DFT results

DFT-PBEsol predicts that CsNaF2 in R-3m has a bulk modulus K of 32 GPa.
PBE+D3(BJ) gives cubic CsRbSnBr₆ in No. 216 a bulk modulus K of 13 GPa.
DFT-r2SCAN predicts that hexagonal SnGe in No. 194 has a bulk modulus K of 57 GPa.
GFN1-xTB (tight binding) predicts that CSi11 in R3 has a bulk modulus K of 95 GPa.